DFT (PBEsol) run on Sn2C3Si3 (space group Cm), +0.75% uniaxial strain along [001] finished: calculated band gap E_g = 0.00 eV
DFT (PBEsol) run on CdZn2Sb2 (space group P-42m) finished: calculated band gap E_g = 0.00 eV
rVV10 run on Nb3TaCN3 (space group Pmm2), -1% uniaxial strain along [001] finished: calculated band gap E_g = 0.00 eV
WC run on rock-salt GeTe (space group Fm-3m), at 2 GPa finished: calculated band gap E_g = 0.00 eV; vs lab value: GeTe (amorphous) at ambient pressure: optical gap = 0.5 eV (300 K, photon energy where absorption coefficient is 100 cm-1, optical absorption)
B3LYP run on Ga3InTeSe3 (space group P3m1) finished: calculated band gap E_g = 0.92 eV
DFT-LDA run on In2CdTe4 (space group Fmm2) finished: calculated band gap E_g = 0.44 eV; vs lab value: In2CdTe4 (I-4): band gap = 1.15 eV (293 K, indirect, unpolarized, optical absorption)
HSE06@PBE run on Sb2OTe2, nanosheet finished: calculated band gap E_g = 1.50 eV
PBE0 run on Al2O3 (space group P-3m1) finished: calculated band gap E_g = 7.19 eV; vs lab value: Al2O3 (phase not stated): band gap = 8.8 eV (approximate)